Calculated properties

PBE run on L11 PtCu [R-3m], +1% uniaxial strain along [0001] finished: DOS within ~0.2 eV of EF = 0.431 states/eV per atom, average Fermi velocity = 7.404 10⁵ m/s, strain-induced change in total energy = 0.845 meV/atom, uniaxial tensile stress (negative in compression) = 2.343 GPa
PBE run on ZrSnTe4 [P-4m2] finished: DOS within ~0.2 eV of EF = 0.540 states/eV per atom
r²SCAN run on MoNbO5 [I4mm, no. 107], at 5 GPa finished: DOS within ~0.2 eV of EF = 0.270 states/eV per atom
PBE run on B2 AlIr [Pm-3m, no. 221] (remark: doubtful) finished: DOS within ~0.2 eV of EF = 0.247 states/eV per atom
r²SCAN+rVV10 run on platinum ditelluride [P-3m1, no. 164] finished: DOS within ~0.2 eV of EF = 0.383 states/eV per atom, average Fermi velocity = 5.570 10⁵ m/s
r²SCAN run on AuTlTe2 [I-4m2], on the lattice of AgTlTe2 (remark: doubtful) finished: DOS within ~0.2 eV of EF = 0.409 states/eV per atom
AM05 run on NaCl-type tin monoarsenide (remark: doubtful) finished: DOS within ~0.2 eV of EF = 0.332 states/eV per atom
PBE run on B2MoRe [I41md, no. 109] finished: DOS within ~0.2 eV of EF = 0.584 states/eV per atom
MS2 run on Hg2SSe [R-3m, no. 166] finished: DOS within ~0.2 eV of EF = 0.440 states/eV per atom, average Fermi velocity = 4.836 10⁵ m/s
LAK run on Pb2Si [Imm2, no. 44], -1.5% uniaxial strain along [100] finished: DOS within ~0.2 eV of EF = 0.191 states/eV per atom, strain-induced change in total energy = 0.840 meV/atom, uniaxial tensile stress (negative in compression) = -0.425 GPa
LDA run on TaWSe4 [P-6m2] finished: DOS within ~0.2 eV of EF = 0.427 states/eV per atom
PW91 run on molybdenum, -0.75% biaxial strain in the (001) plane finished: DOS within ~0.2 eV of EF = 0.630 states/eV per atom, average Fermi velocity = 7.941 10⁵ m/s
PBEsol run on B2 ruthenium monoaluminide, +2% biaxial strain in the (111) plane finished: DOS within ~0.2 eV of EF = 0.810 states/eV per atom, average Fermi velocity = 5.459 10⁵ m/s, strain-induced change in total energy = 14.20 meV/atom, half-trace of the in-plane stress tensor (compression negative) = 8.369 GPa
r²SCAN+rVV10 run on VS2 [P-3m1] finished: DOS within ~0.2 eV of EF = 0.734 states/eV per atom, average Fermi velocity = 3.077 10⁵ m/s
vdW-DF run on Ni3PdSi4 [Pm, no. 6], +0.75% biaxial strain in the (100) plane finished: DOS within ~0.2 eV of EF = 0.288 states/eV per atom
AM05 run on Mo2Ti [I4/mmm, no. 139] finished: DOS within ~0.2 eV of EF = 0.808 states/eV per atom
PBE run on AgZr3 [Pm-3m, no. 221], -1% biaxial strain in the (001) plane finished: DOS within ~0.2 eV of EF = 1.291 states/eV per atom, average Fermi velocity = 2.888 10⁵ m/s
PBEsol run on NbO6RuSr2 [I4/m, no. 87], -1.5% biaxial strain in the (001) plane finished: DOS within ~0.2 eV of EF = 0.325 states/eV per atom, spin polarization near the Fermi level = -74.64 %, largest atomic spin magnetic moment = 0.731 Bohr magnetons, strain-induced change in total energy = 6.155 meV/atom, half-trace of the in-plane stress tensor (compression negative) = -5.357 GPa
optB86b-vdW run on FeNiPdPt [Pmmm, no. 47], -2% uniaxial strain along [001] finished: DOS within ~0.2 eV of EF = 0.935 states/eV per atom, average Fermi velocity = 2.822 10⁵ m/s, spin polarization near the Fermi level = -59.16 %, largest atomic spin magnetic moment = 3.146 Bohr magnetons
MS2 run on Ga2PSb [P3m1, no. 156], on the lattice of In2PSb finished: DOS within ~0.2 eV of EF = 0.081 states/eV per atom
rSCAN run on Fe3Mn5 [I4/mmm, no. 139] (remark: doubtful) finished: DOS within ~0.2 eV of EF = 1.435 states/eV per atom
r²SCAN run on IrRh [Pmmm, no. 47] finished: DOS within ~0.2 eV of EF = 1.079 states/eV per atom
r²SCAN run on LuTiSi [P4/nmm] finished: DOS within ~0.2 eV of EF = 0.790 states/eV per atom
PBE run on RuCoPtCu [P4mm] finished: DOS within ~0.2 eV of EF = 0.915 states/eV per atom, average Fermi velocity = 2.965 10⁵ m/s, largest atomic spin magnetic moment = 0.000 Bohr magnetons